Task: estimate the HSE06 + SOC result for electrons in RbGaH2AsO4F3 (space group C2/c).
Answer: Seebeck coefficient S at T = 300 K and doping concentration 1e+18 cm⁻³ -410 μV K⁻¹, Seebeck coefficient S at T = 300 K and doping concentration 1e+19 cm⁻³ -219 μV K⁻¹ and Seebeck coefficient S at T = 300 K and doping concentration 1e+20 cm⁻³ -73 μV K⁻¹